Crystal & Symmetry & Case & Theory & Remark & Result \\
\hline
aqueous Ga–P oxidation reaction between H$_2$O$_2$ and the Ga(OH)$_2$(H$_2$O)–PH$_2$ molecular cluster model of GaP & - & microsolvated by 4 additional H2O, c(etchant) = 1 mol/L, oxidation in multiple steps & r2SCAN-D4/SMD//B3LYP-D4 & this method missed its lab check; includes the metal's uptake of water; the metal may hold too few waters & relative Gibbs energy of the pre-reactive complex (25 °C, separated reactants as zero) -19.9 kJ mol⁻¹; G$_{rel}$ of the 1st TS (Ga–O formation with 2-fold H transfer, 25 °C, separated reactants as reference) 12.3 kJ mol⁻¹; G$_{rel}$ of the 1st intermediate (intact bond, new metal-bound group other than H2O, T = 25 °C, referenced to separated reactants) -14.6 kJ mol⁻¹; G(TS2, 2 H transfers) − G(separated reactants) at 25 °C 39.4 kJ mol⁻¹; relative Gibbs energy ΔG of INT2 (bond uncleaved, incoming non-water group bound to the metal, 25 °C, separated reactants as zero) -3.2 kJ mol⁻¹; relative Gibbs free energy G$_{rel}$ of TS3 versus separated reactants, P-O formation, Ga-P and O-O bond breaking and H transfer, 25 °C 33.8 kJ mol⁻¹ \\
corundum (Al$_2$O$_3$) & - & osmium at the aluminum position, charge -2, spin 1/2, about C1 symmetry, nucleus: O with 4 Al at 1.84 to 2.05 Å, 4.78 Å from the atom with the most spin & r2SCAN on HSE06 geometries & this charge is never the stable one & ¹⁷O C$_Q$ 3.71 MHz; net spin within the atom's Voronoi cell 0.009 electrons \\
ZnO & P63mc & wurtzite structure, under a constant hydrostatic pressure of 8 GPa, in tension along [2-1-10], other stresses relaxed, stress and strain counted from the hydrostatic state & r2SCAN meta-GGA & on a k-mesh that may miss the band edges & calculated E$_{gap}$ (tensile strain = 12.5%) 1.37 eV; calculated E$_{gap}$ (tensile strain = 13.1%) 1.39 eV; calculated E$_{gap}$ (tensile strain = 13.8%) 1.42 eV; calculated E$_{gap}$ (tensile strain = 15%) 1.48 eV; calculated E$_{gap}$ (tensile strain = 17.5%) 1.69 eV \\
the reaction HCOOH* → HCO* + OH* on Mo(321) precovered with 10.8 F per nm² & - & 1.11 nm² cell & RPBE//rev-vdW-DF2 & not checked against measurements; the layer rearranges into a higher form than its reference, and a lower one may exist & energy change of the surface reaction, each species adsorbed on its own -0.41 eV \\
non-crystalline Ga$_2$O$_3$ & - & reaction Ga-O + HBr → Ga-Br + H-O of one molecule with one Ga-O bond, averaged over 3 representative bonds & rev-vdW-DF2 on r2SCAN+rVV10 geometries & the same calculation in r2SCAN+rVV10 missed its lab check on reaction energies; a learned potential made the glass; the search is unsure in glasses with a metal; many such bonds gave no path; at some sites the attacked bond doesn't fully break; at some sites it includes a lasting rearrangement of the glass & ΔE$_r$ with respect to the isolated gas molecule and the empty glass host (exothermic if < 0) 1.65 eV \\
baddeleyite-type HfO$_2$ & - & tin at the hafnium position complexed with an interstitial lithium atom, charge 0, spin 1/2, about C1 symmetry, nucleus: Sn with 6 O at 2.05 to 2.45 Å and 1 Li at 2.40 Å, part of the defect and with the most spin & HSE06 hybrid DFT & this charge is never the stable one; the isotropic part lacks core polarization & principal ¹¹⁹Sn hyperfine coupling constant of smallest magnitude -24220 MHz; ¹¹⁹Sn hyperfine A-tensor eigenvalue with the second-largest absolute value -24221 MHz; principal ¹¹⁹Sn hyperfine coupling constant of largest magnitude -24550 MHz \\
Ru(cod)(CO)3 adsorbed on Ru(0001) precovered with 7.5 O per nm² & - & 1.59 nm² cell, cod: 1,5-cyclooctadiene & rev-vdW-DF2 & this method missed its lab check on clean surfaces; a ligand is bound by another atom than usual & ΔE$_{ads}$ (negative for stable adsorption) -2.96 eV; ΔE$_{ads}$ relative to the clean surface (positive = weaker adsorption) 1.15 eV \\
2H-MoS2 & P63/mmc & C on S's site next to C on S's site, 2H polytype, at the measured lattice, charge -1, D3h symmetry, local vibrational mode: the highest of 5, shared by the defect's C and C & r2SCAN meta-GGA & - & ¹²C→¹³C isotope shift of the harmonic frequency with both defect C atoms substituted -26.1 1/cm \\